DFT results

| Crystal | Space group | System | Functional | Remark | Result |
|---|---|---|---|---|---|
| In8SeS7 | Pm | Cl substituting for S (site 4 of 7), 1 in 14 | MACE-MPA-0+D3(BJ) (machine-learned potential) | - | substitution energy -0.54 eV |
| orthorhombic PtTaSe5 | Cmcm, no. 63 | - | N12-SX | - | density of states within about 0.4 eV of the Fermi level 0.180 states/eV per atom |
| orthorhombic CuAg4Li | Amm2, no. 38 | - | r2SCAN+SOC | doubtful: it includes the strain energy of another functional's geometry | energy of formation 0.01 eV/atom |
| GaAgAuSc | - | slab cut parallel to the (110) plane, ~9 Å thick, outermost Ag replaced by Li | DFT-PBEsol | doubtful: the average over energy may be far from the value at the Fermi level itself, and can even change the other way | density of states within about 0.2 eV of the Fermi level 0.505 states/eV per atom |
| tetragonal Pd7MgAs2Te2 | I4/mmm, no. 139 | - | optB88-vdW | - | density of states within about 0.4 eV of the Fermi level 0.412 states/eV per atom |
| tetragonal ZnAgCaSi2 | I-4m2, no. 119 | substitutional Cd on the Ag site, substitution level 1/5 | DFT (r2SCAN) | - | lattice constant a 4.208 Å; lattice constant c 10.52 Å; mean distance from the doped site to its 4 nearest neighbours 2.614 Å; change in volume per atom 1.237 % |
| monoclinic WMo2ReB8 | Pm, no. 6 | - | DFT (r2SCAN) | - | computed band gap 0.00 eV |
| tetragonal Au3MnLa2Ge4 | P-4m2, no. 115 | neutral Ge-on-Au antisite defect (4-fold site), simulation box of 30 atoms | vdW-DF-C09 | - | density of states within about 0.4 eV of the Fermi level 0.503 states/eV per atom; spin polarisation near the Fermi level -27.55 %; net spin moment of the cell 10.86 μB; largest spin moment on one atom 3.707 μB |